First-principles data

With DFT (r2SCAN), we obtain for Sc4Sn3Ge in Pmm2 (-3% uniaxial strain along [001]) a theoretical electronic band gap of 0.0 eV.